Calculated properties

MS0 predicts that CuIr2Zr3 (P4/mmm, No. 123) (remark: doubtful: it includes the strain energy of another functional's geometry) has an E_form of -0.62 eV atom⁻¹.

DFT (LDA) gives BiAg2AsSe4 (Imma, No. 74) (remark: doubtful: it includes the strain energy of another functional's geometry) an E_form of -0.13 eV atom⁻¹.

DFT-HSE06 gives Rh2Sn3Pb (Fmm2) an E_form of -0.42 eV atom⁻¹.

When TiC (Fm-3m) is measured, the formation enthalpy is -0.954 eV/atom (298.15 K, oxygen bomb calorimetry). BLYP gives TiC (P63/mmc, No. 194) an E_form of -0.62 eV atom⁻¹.